Simulation summary

CrGa5Ti6 in Immm was studied in SevenNet-0 (machine-learned potential), where its bulk modulus equals 119 GPa. Within PET-OMAD-S (machine-learned potential), BaGaPd2Sb in P4/nmm is found to have a bulk modulus of 78 GPa. Within HSE, Au3TaSe4 in P-43m is found to have a bulk modulus of 31 GPa. Within PET-OMat-S (machine-learned potential), Ni5Pt6Si in Cmmm is found to have a bulk modulus of 216 GPa. Cu8Sb in I4/mmm was studied in PET-MAD-S 1.6 (machine-learned potential), where its bulk modulus equals 118 GPa. GeMg4O8Si in Pmc21 was studied in rigid-ion Morse (force field), where its bulk modulus equals 117 GPa. Co3Cu6NiPt2 in Cm was studied in EAM (force field), where its bulk modulus equals 168 GPa. Within r²SCAN, TaNb2Se3 in R32 is found to have a bulk modulus of 164 GPa. CaN6 in Fddd was studied in PET-OMAD-S (machine-learned potential), where its bulk modulus equals 47 GPa. In the lab, it shows a bulk modulus of 31 GPa. Within GGA-PBEsol, Al2Mo5Ti in P-4m2 is found to have a bulk modulus of 218 GPa. Bi2CdK2Na2Sb2Zn3 in Cm was studied in PET-OMat-S (machine-learned potential), where its bulk modulus equals 22 GPa. Bi3Sr2 in Immm was studied in PET-MAD-S 1.6 (machine-learned potential), where its bulk modulus equals 37 GPa. CoIr2Ru in I4/mmm was studied in MACE-MPA-0 (machine-learned potential), where its bulk modulus equals 330 GPa. AsScSr in I4/mmm was studied in GGA-PBEsol, where its bulk modulus equals 52 GPa. Au3TiZn3 in R-3 was studied in MACE-MPA-0 (machine-learned potential), where its bulk modulus equals 99 GPa. Ir2AlGaO8 in Imm2 was studied in MACE-MPA-0 (machine-learned potential), where its bulk modulus equals 186 GPa. Within GGA-PBEsol, Ta7V6 in R-3m is found to have a bulk modulus of 210 GPa. Within SevenNet-0 (machine-learned potential), PtSSn in Pca21 is found to have a bulk modulus of 121 GPa. RhSb2Sr6 in P-62m was studied in GGA-PBEsol, where its bulk modulus equals 33 GPa. ordered ZrS0.5Se1.5 in Pmn21 was studied in rVV10, where its bulk modulus equals 35 GPa. Within SevenNet-l3i5+D3(BJ) (machine-learned potential), Ca6O2SiSn in Pmma is found to have a bulk modulus of 72 GPa. PoSe in P4/mmm was studied in GGA-PBEsol, where its bulk modulus equals 55 GPa. Within MACE-MPA-0 (machine-learned potential), PtGe2 in Fm-3m is found to have a bulk modulus of 119 GPa. Cs2ZrCl4Br2 in C2/m was studied in GGA-PBEsol, where its bulk modulus equals 12 GPa.